Calculated properties

compound  space group  system  method  remark  result
gas-phase ion-pair formation e⁻ + GeHEt → GeH⁻ + C2H5⁺ + e⁻  -  -  PBE0-D3(BJ)//ωB97X-D3(BJ)  not checked against measurements  thermochemical threshold at 0 K 9.41 eV
La-substituted rutile TiO2 (8-f.u. supercell, 2 La_Ti, 1 oxygen vacancy)  -  lowest-energy configuration found, relaxed to zero stress, space group P1, ideal rutile axes with a ≤ b, single domain at 0 K and constant strain  GGA-PBEsol  the same calculation in r2SCAN+rVV10 missed its lab check; the rutile cell is probably only metastable; the rutile cell is partly reconstructed; undoped rutile TiO2 comes out much too soft  lowest principal static dielectric constant 13.6; intermediate principal static relative permittivity 33.6; largest eigenvalue of the static dielectric tensor 34.3
wurtzite-structure AlN containing 33.3 at.% zinc and 16.7 at.% tantalum relative to total cations  -  stress-free, Al24Zn16Ta8N48 SQS supercell, one configuration, monodomain  HSE06  not checked against measurements; linear only in small strains  stiffness coefficient C11 295 GPa; stiffness coefficient C12 130 GPa; stiffness coefficient C13 103 GPa; stiffness coefficient C33 202 GPa; stiffness coefficient C44 83 GPa
bixbyite In2O3  Ia-3  -  HSE06  -  O–In distance (4th nearest In atom) 2.22 Å; k_stretch(O–In) for the 4th nearest In 3.3 eV/Å²
surface decomposition of SiClI2* to SiI2* + Cl* on the Si termination of Mo3Si(110)  -  -  rev-vdW-DF2  -  breaking Cl-Si bond distance at the TS 3.10 Å; magnitude of the TS imaginary frequency with the slab atoms held fixed 95 cm-1; Bader charge on the adsorbate in the transition state (net) -0.58 e; ZPE correction to the forward barrier -0.01 eV
copper  Fm-3m, #225  vacancy-mediated migration of Ni, Cu-site substitutional–vacancy pair, vacancy also on the Cu site  r²SCAN  -  QTAIM (Bader) net atomic charge of Ni at the saddle point 0.04 e; μ(Ni) at the transition state 0.0 μB; relaxation volume at the saddle point -3.2 Å^3; nearest nickel-copper distance at the transition state 2.33 Å
molybdenum  Im-3m, #229  Ni dissolved  RPBE on r2SCAN geometries  the same calculation in r2SCAN missed its lab check on differences between solutes  equilibrium Ea for diffusion via vacancies, from the ground-state site 3.60 eV
the gas-phase dissociative ionization e⁻ + Mo(NtBu)2(NH2) → Mo(NtBu)(NH2)⁺ + NtBu + 2 e⁻  -  -  ωB97M-V//ωB97X-D3(BJ)  not checked against measurements  thermochemical threshold at 0 K 11.23 eV
SiGe (F-43m) with B on 1.56% of the Ge sites (3.7×10²⁰ cm⁻³)  -  ordered alloy, periodic array of neutral dopants, at the undoped r2SCAN lattice, no spin-orbit coupling  LAK on r2SCAN geometries  not checked against measurements  dopant-induced VB edge shift (host-core reference) 0.036 eV; VBM spectral weight 99 %; B contribution to the valence band maximum 0.9 %; CBM shift upon doping, with host-core alignment 0.026 eV; fraction of spectral weight preserved at the conduction band edge 99 %; B contribution to the conduction band minimum 0.2 %
first-order saddle point on the gas-phase protolysis pathway from Pt(CH3)2(CO)2 + HCl to Pt(CH3)Cl(CO)2 + CH4  -  on the singlet surface  ωB97X-D3(BJ)  -  modulus of the imaginary frequency ω‡ 1036 cm-1; r_Pt–H (extra reactant–reactant bond) 1.94 Å; Pt–H Mayer BO (additional inter-reactant bond) 0.14; Σq_Hirshfeld (atoms of reactant 1) 0.37 e
aluminum-doped ZrO2 in the polar Pca2_1 phase, Al on 6.25% of cation sites with compensating V_O on 1.56% of O sites  -  (111) film, in-plane biaxial strain 0%, a single quasi-random Zr30Al2O63 configuration  LDA  not checked against measurements  unit-cell edge length a 5.191 Å; b lattice parameter 5.004 Å; lattice constant c 5.006 Å
the reaction CH3C(C)CH2* → CH3C(C)CH* + H* on Al-terminated Al3Ti(110)  -  -  rev-vdW-DF2  this method missed its lab check  activation energy from the adsorbed reactant 1.25 eV
wurtzite AlN with Ca on 16.7% of the cation sites and Zr on 16.7% of the cation sites  -  stress-free, one quasi-random Al32Ca8Zr8N48 cell, single domain  HSE06  the same calculation in r2SCAN+rVV10 missed its lab check  d33 13.7 pm/V; d31 -5.9 pm/V; d15 -3.8 pm/V; thin-film piezoelectric coefficient d33,f along c, substrate-clamped 7.51 pm/V
organosilicate glass (SiCOH) in porous form (methyl:Si = 2:3, cell formula Si27C18O45H54)  -  reaction Si-CH3 + HF → Si-F + CH4 of one molecule with one Si-CH3 bond, at one 1.84 Å bond picked for a low transition state, with the attacked Si bonded to O at 1.62, O at 1.62, O at 1.63 and C at 1.84 Å, and the leaving C to H at 1.09, H at 1.09, H at 1.10 and Si at 1.84 Å at angles of 110°, 111° and 111° to the bond  r2SCAN on r2SCAN+rVV10 geometries  the same calculation in r2SCAN+rVV10 missed its lab check on reaction energies; the glass is a bond-switching model  reaction energy (relative to the gas-phase molecule and pristine glass, by-product in the gas phase, negative if exothermic) -1.71 eV
gas-phase dissociative electron attachment e⁻ + BMe2(OtBu) → BMe2⁻ + OtBu  -  -  B2GP-PLYP-D3(BJ)//ωB97X-D3(BJ)  not checked against measurements  thermochemical threshold at 0 K 5.82 eV
gas-phase dissociation Ge(OH)(hfac) → Ge(hfac) + OH  -  hfac: hexafluoroacetylacetonato  B2GP-PLYP-D3(BJ)//ωB97X-D3(BJ)  not checked against measurements  bond cleavage energy at 0 K 3.85 eV
amorphous In-Ga oxide (In:Ga = 1:5)  -  O vacancy (charge +1; the missing O was bonded to 3 Ga; nearest metals Ga at 1.5 Å, Ga at 2.4 Å, Ga at 2.7 Å, Ga at 2.8 Å and Ga at 3.1 Å)  HSE06  not checked against measurements; a learned potential made the glass; it may ionize in a larger cell  relative energy E_rel (zero at the mean of the two neighboring charge states, positive for a never-stable form) 0.60 eV
H2O(a) + O(a) → 2 OH(a) step on the TiN(100) slab with both N and Ti in the terminating layer  -  -  r2SCAN+rVV10//rev-vdW-DF2  the same calculation in rev-vdW-DF2 missed its lab check; a lower minimum lies just before the saddle; the top lies below the separated reactants or products  E_act vs. separately adsorbed reactants -0.65 eV
amorphous In-Ga-Zn-O (In:Ga:Zn = 1:1:2)  -  O atom (neighbours Ga at 1.82 Å (which has 4 O), Ga at 1.86 Å (3 O), Zn at 1.97 Å (4 O); 3.42 Å from the defect) at an O vacancy holding one H (charge 0; as H on metal; the missing O was bonded to 2 Ga and 1 Zn; nearest metals Ga at 1.9 Å, Zn at 2.5 Å, Ga at 2.7 Å, Zn at 3.1 Å and Zn at 3.2 Å)  HSE06 on r2SCAN geometries  a learned potential made the glass; this form is never the stable one in HSE06  integrated s spin density within the atom's PAW sphere 0.008 electrons; α minus β p-electron population in the atom's PAW sphere 0.059 electrons
amorphous InGaZnO4  -  O atom (bonded to 1 In, 1 Ga and 2 Zn; 2.66 Å from the defect) at interstitial H (charge +1; as a hydroxyl; nearest metals In at 2.5 Å, Ga at 2.5 Å, Zn at 2.5 Å, In at 2.5 Å and In at 3.0 Å)  r²SCAN  not checked against measurements; a learned potential made the glass; without the cell's charged background, about 0.2 eV higher per unit of positive charge; with the core hole its sign may differ  O 1s binding energy shift in the initial-state approximation, relative to the O mean in the pristine film 0.28 eV; defect-induced initial-state shift in the O 1s binding energy of the same atom 0.15 eV
the gas-phase dissociative electron attachment e⁻ + SbOCl3 → SbOCl2 + Cl⁻  -  -  r2SCAN-D4//ωB97X-D3(BJ)  not checked against measurements  thermochemical threshold at 0 K -0.94 eV
aqueous half-reaction [Fe(CN)4(H2O)2]⁻ + e⁻ ⇌ [Fe(CN)4(H2O)2]²⁻  -  ligand, in any protonation state: cyanide  ωB97M-V/SMD//B3LYP-D4 with 12 explicit outer waters  the method's mean absolute error on like measurements is 0.19 V; a species may have a lower form  standard-state reduction potential referenced to SHE 0.47 V
fluorinated monoclinic ZrO2(001) with 7.5 bridging fluorine atoms per nm², after adsorbing 7.5 HF molecules per nm²  -  in-plane supercell area: 1.07 nm2  r2SCAN+rVV10  a rebuilt layer, which a real surface needn't reach  q_O from Bader analysis before modification, averaged over surface O that will bond to 2 added H -1.19 e; avg. Bader partial charge, surface O carrying 2 added H, after modification -1.23 e; starting mean length of the surviving O–Zr back bonds at surface O to which 2 added H will be bonded 1.968 Å; avg. O-Zr back bond length, modified surface, intact bonds, surface O with 2 added H 2.325 Å
gas-phase silylation Ni(tmeda)Cl2 + Si2H6 → Ni(tmeda)(SiH3)Cl + SiH3Cl  -  tmeda: tetramethylethylenediamine  transition-state theory with Eckart tunneling on ωB97M-V//ωB97X-D3(BJ)  not checked against measurements; needs a change of spin, so may be far slower  log10 P_rxn (per collision, singlet channel, T = 100 °C, high-pressure limit) -20.9; log10 P_rxn (per collision, singlet channel, T = 200 °C, high-pressure limit) -17.9; log10 P_rxn (per collision, singlet channel, T = 300 °C, high-pressure limit) -15.9; log10 P_rxn (per collision, singlet channel, T = 400 °C, high-pressure limit) -14.5
gas-phase ion-pair formation e⁻ + AlEtCl2 → AlCl2⁻ + C2H5⁺ + e⁻  -  -  B2GP-PLYP-D3(BJ)//ωB97X-D3(BJ)  not checked against measurements  thermochemical threshold at 0 K 9.12 eV
gaseous Mo(EtCp)(NO)  -  name: (ethylcyclopentadienyl)(nitrosyl)molybdenum  ωB97M-V//ωB97X-D3(BJ)  not checked against measurements; a ground state's spin is unsure  VEA 1.02 eV; EA_adiab 1.29 eV
gas-phase ion-pair formation e⁻ + [InH3]2 → InH3⁺ (as loosely held pieces) + InH3⁻ + e⁻  -  -  r2SCAN-D4//ωB97X-D3(BJ)  not checked against measurements  thermochemical threshold at 0 K 9.85 eV
low-cristobalite SiO2(101) with 4.9 single silanol groups per square nanometre  -  reaction O-WF5* + AlEt3 → O-WEtF4* + AlEt2F (ligand swap with a co-reactant; following O-H* + WF6 → O-WF5* + HF; the grafted W is bonded to one O of the surface), 1.63 nm² simulation cell  HSE06-D3(BJ)//r2SCAN+rVV10 with a ωB97M-V cluster correction  not checked against measurements  E_ads before reaction (negative = bound) -1.33 eV; reaction energy from separated reactants to separated products -0.58 eV; product-complex energy relative to the separated reactants (products adsorbed, not yet desorbed) -2.23 eV; desorption energy of the gas-phase product 1.65 eV
ligand exchange between [SiO2(OH)2]²⁻ and C6H5NO2 in water (yielding [SiO2(C6H4NO2)(OH)]²⁻ + H2O)  -  ligand, in any protonation state: picolinate  r2SCAN-D4/SMD//B3LYP-D4 with 12 explicit outer waters  not checked against measurements, and ωB97M-V/SMD's mean absolute error on binding constants is 1.8 log units  logarithm of the equilibrium constant (log_10 K) at 25 °C -10.9
monoclinic (P21/c) HfO2 with Al on 12.5% of the cation sites and Ta on 12.5% of the cation sites  -  stress-free, one quasi-random Hf24Al4Ta4O64 cell  r2SCAN+rVV10  not checked against measurements  BH 217 GPa; polycrystalline shear modulus in the Hill approximation 97 GPa
Ge dangling bond (backed by two Ge and one O) with added OH near the interface of HfO2 on Ge(001)  -  depth 0.3 Å in the Ge, lower (001) face against HfO2, interface 2  r²SCAN  one site in one model; shallow levels aren't counted; a lower structure may be missing; the passivant also bonds to other atoms; includes a wider rearrangement of the stack  equilibrium charge state for any Fermi level position in the Ge gap 0.00 e
product complex of the gas-phase protolysis Ir(acac)(CO)2 + N2H4 → Ir(NH2NH)(CO)2 + Hacac  -  singlet; Hacac: acetylacetone (enol), acac: acetylacetonate  ωB97X-D3(BJ)  -  relative entropy at 298 K and 1 bar (vs. separated reactants) -149.9 J/(mol K); r_O–H (extra reactant–reactant bond) 1.60 Å; O–H Mayer BO (additional inter-reactant bond) 0.16; Σq_Hirshfeld (atoms of reactant 1) -0.17 e